Simulation summary

According to DFT-r2SCAN, CsAlSe2 (space group Immm) (at p = 8 GPa) has an absorption edge at α = 10 μm⁻¹ of 4.184 eV, a reflectance at 589 nm of 16.65 %, a refractive index at 589 nm of 2.379, an extinction coefficient κ (λ = 589 nm) of 0.000, a refractive index at 193 nm of 2.891 and an extinction coefficient κ (λ = 193 nm) of 1.518.

At the B3PW91 level, Sn3GeO8 (space group Immm) (under biaxial strain of -2.4% in the (001) plane) shows an absorption edge at α = 10 μm⁻¹ of 5.743 eV, a reflectance at 589 nm of 9.105 %, a refractive index at 589 nm of 1.864, an extinction coefficient κ (λ = 589 nm) of 0.000, a refractive index at 193 nm of 2.083 and an extinction coefficient κ (λ = 193 nm) of 0.232.

At the DFT-r2SCAN level, BaSrO4 (space group C2/m) shows an absorption edge at α = 10 μm⁻¹ of 4.735 eV, a reflectance at 589 nm of 9.485 %, a refractive index at 589 nm of 1.890, an extinction coefficient κ (λ = 589 nm) of 0.000, a refractive index at 193 nm of 2.119 and an extinction coefficient κ (λ = 193 nm) of 0.242.

According to DFT-PBEsol, silver aluminate (space group Pna21) (uniaxial [010] strain of +1.5%) has an absorption edge at α = 10 μm⁻¹ of 3.459 eV, a reflectance at 589 nm of 13.50 %, a refractive index at 589 nm of 2.142, an extinction coefficient κ (λ = 589 nm) of 0.183, a refractive index at 193 nm of 2.021 and an extinction coefficient κ (λ = 193 nm) of 0.891.

According to DFT-r2SCAN, barium orthostannate (space group Fddd) has an absorption edge at α = 10 μm⁻¹ of 4.324 eV, a reflectance at 589 nm of 10.07 %, a refractive index at 589 nm of 1.930, an extinction coefficient κ (λ = 589 nm) of 0.000, a refractive index at 193 nm of 2.114 and an extinction coefficient κ (λ = 193 nm) of 0.615.

According to DFT-HSE06, tetragonal bismuth titanate (at p = 5 GPa) (remark: doubtful: the result may have an error that comes from the set-up or the analysis) has an absorption edge at α = 10 μm⁻¹ of 4.752 eV, a reflectance at 589 nm of 18.83 %, a refractive index at 589 nm of 2.533, a refractive index at 193 nm of 3.030 and an extinction coefficient κ (λ = 193 nm) of 1.927. Experiment gives Bi4Ti3O12 (phase not stated) at ambient pressure a refractive index of 2.6725 (at 589 nm).

At the DFT-PBEsol level, Pb4CdTe5 (space group I4/mmm) shows an absorption edge at α = 10 μm⁻¹ of 1.109 eV, a reflectance at 589 nm of 67.85 %, a refractive index at 589 nm of 4.678, an extinction coefficient κ (λ = 589 nm) of 5.095, a refractive index at 193 nm of 1.392 and an extinction coefficient κ (λ = 193 nm) of 1.785.

According to DFT-HSE06, Sc2VAsO8 (space group Amm2) has an absorption edge at α = 10 μm⁻¹ of 5.488 eV, a reflectance at 589 nm of 9.566 %, a refractive index at 589 nm of 1.896, an extinction coefficient κ (λ = 589 nm) of 0.000, a refractive index at 193 nm of 1.992 and an extinction coefficient κ (λ = 193 nm) of 0.747.

At the rev-vdW-DF2 level, LiSbS2 (space group Pnma) shows an absorption edge at α = 10 μm⁻¹ of 2.112 eV, a reflectance at 589 nm of 35.66 %, a refractive index at 589 nm of 3.908, an extinction coefficient κ (λ = 589 nm) of 0.457, a refractive index at 193 nm of 1.475 and an extinction coefficient κ (λ = 193 nm) of 1.535.

At the evGW0@PBEsol level, LaSeO (space group Cmce) (lattice parameters set to LaSO values) shows an absorption edge at α = 10 μm⁻¹ of 3.708 eV, a reflectance at 589 nm of 18.73 %, a refractive index at 589 nm of 2.526, an extinction coefficient κ (λ = 589 nm) of 0.000, a refractive index at 193 nm of 2.219 and an extinction coefficient κ (λ = 193 nm) of 1.081.

At the DFT-PBEsol level, As4GeS8 (space group F-43m) (at p = 1.5 GPa) shows an absorption edge at α = 10 μm⁻¹ of 1.589 eV, a reflectance at 589 nm of 39.39 %, a refractive index at 589 nm of 4.272, an extinction coefficient κ (λ = 589 nm) of 0.631, a refractive index at 193 nm of 1.313 and an extinction coefficient κ (λ = 193 nm) of 2.209.

According to rev-vdW-DF2, As4Se2S3 (space group C2/c) (-2.4% uniaxial strain along [100]) has an absorption edge at α = 10 μm⁻¹ of 1.387 eV, a reflectance at 589 nm of 42.44 %, a refractive index at 589 nm of 4.013, a refractive index at 193 nm of 1.566 and an extinction coefficient κ (λ = 193 nm) of 1.849.

According to RS-DDH, Cs2AlH4F (space group P4/mmm) has an absorption edge at α = 10 μm⁻¹ of 6.495 eV, a reflectance at 589 nm of 5.248 %, a refractive index at 589 nm of 1.594, an extinction coefficient κ (λ = 589 nm) of 0.000, a refractive index at 193 nm of 1.882 and an extinction coefficient κ (λ = 193 nm) of 0.141.

According to HSE06+D3, La2PbI2 (space group R-3m) (under biaxial strain of -0.5% in the (001) plane) has an absorption edge at α = 10 μm⁻¹ of 1.058 eV, a reflectance at 589 nm of 23.68 %, a refractive index at 589 nm of 2.425, an extinction coefficient κ (λ = 589 nm) of 0.989, a refractive index at 193 nm of 1.773 and an extinction coefficient κ (λ = 193 nm) of 1.886.

According to HSEsol, epsilon-iron monosilicide (space group P213) ((110) plane strained biaxially by -4.5%, remaining dimensions unchanged) has an absorption edge at α = 10 μm⁻¹ of 1.405 eV, a reflectance at 589 nm of 44.34 %, a refractive index at 589 nm of 4.582, an extinction coefficient κ (λ = 589 nm) of 1.331, a refractive index at 193 nm of 2.893 and an extinction coefficient κ (λ = 193 nm) of 1.761.

At the DFT-r2SCAN level, K3Ag3SbAs (space group R3m) (at p = 6 GPa) shows an absorption edge at α = 10 μm⁻¹ of 1.798 eV, a reflectance at 589 nm of 42.06 %, a refractive index at 589 nm of 4.365, an extinction coefficient κ (λ = 589 nm) of 1.162, a refractive index at 193 nm of 1.165 and an extinction coefficient κ (λ = 193 nm) of 1.316.